Calculated properties

formula, space group, case, method, result
Pd5Sn intermetallic, #5, constrained to the Ag5Sn lattice, r2SCAN, mean NN distance 2.923 Å; Pd-site bond length averaged over the 12 nearest neighbours 2.955 Å
HgTe, P42/mnm, "+1.5% biaxial strain in the (001) plane, other dimensions held", r2SCAN, mean NN distance 2.838 Å; smallest first-neighbour distance of tellurium 2.838 Å; maximum first-shell bond length around tellurium 2.928 Å
TaNb3Ni2 intermetallic, #38, "-2.4% biaxial strain in (100), no Poisson relaxation", r2SCAN, mean NN distance 2.569 Å; smallest first-neighbour distance of nickel 2.561 Å; maximum first-shell bond length around nickel 2.774 Å
ScZnAlO4, R3m, "+2.4% uniaxial strain along [0001], other dimensions held", r2SCAN, mean NN distance 1.950 Å; smallest first-neighbour distance of oxygen 1.860 Å; maximum first-shell bond length around oxygen 2.147 Å
yttrium selenide Y2Se3, #12, "+3% biaxial strain in (001), no Poisson relaxation", HSE06, mean NN distance 2.859 Å; smallest first-neighbour distance of yttrium 2.851 Å; maximum first-shell bond length around yttrium 3.013 Å
barium calcium tungsten oxide Ba2CaWO6, #12, "under uniaxial strain of +2% in the [001] direction, other dimensions fixed", r2SCAN, mean NN distance 2.141 Å; smallest first-neighbour distance of barium 2.797 Å; maximum first-shell bond length around barium 3.297 Å
Ti3S4Te2, #156, constrained to the Zr3S4Te2 lattice, r2SCAN+D3(BJ), mean NN distance 2.552 Å; mean distance between the Ti site and its first-shell neighbors 2.476 Å
MgAg2SiS4, #121, constrained to the MgAg2GeS4 lattice, r2SCAN, mean NN distance 2.303 Å; Si-site bond length averaged over the 4 nearest neighbours 2.151 Å
barium silver phosphide Ba2AgP, #166, constrained to the Ba2AgAs lattice, r2SCAN, mean NN distance 3.333 Å; P-site bond length averaged over the 6 nearest neighbours 3.235 Å
aluminum nitride AlN, #225, "+2.4% biaxial strain in (001), no Poisson relaxation", r2SCAN, mean NN distance 2.017 Å; smallest first-neighbour distance of aluminum 2.017 Å; maximum first-shell bond length around aluminum 2.065 Å
Al6P5As, #115, "under uniaxial strain of +1.6% in the [001] direction, other dimensions fixed", r2SCAN, mean NN distance 2.392 Å; smallest first-neighbour distance of arsenic 2.444 Å; maximum first-shell bond length around arsenic 2.444 Å
HgCd3O4, Pmmm, "+3% uniaxial strain along [010], other dimensions held", r2SCAN, mean NN distance 2.364 Å; smallest first-neighbour distance of mercury 2.431 Å; maximum first-shell bond length around mercury 2.432 Å
vanadium cobalt germanide VCoGe, #194, "-2.4% biaxial strain in (0001), no Poisson relaxation", r2SCAN, mean NN distance 2.381 Å; smallest first-neighbour distance of germanium 2.302 Å; maximum first-shell bond length around germanium 2.629 Å
Li2BaSiS4, #121, constrained to the Li2RaSiS4 lattice, r2SCAN, mean NN distance 2.384 Å; Ba-site bond length averaged over the 8 nearest neighbours 3.298 Å
AlPd2Ga, Cmcm, on the lattice of MgPd2Ga, r2SCAN, mean NN distance 2.666 Å; Al-site bond length averaged over the 14 nearest neighbours 2.861 Å
tin silicide SnSi5, #156, "+3% biaxial strain in (0001), no Poisson relaxation", r2SCAN, mean NN distance 2.417 Å; smallest first-neighbour distance of silicon 2.361 Å; maximum first-shell bond length around silicon 2.626 Å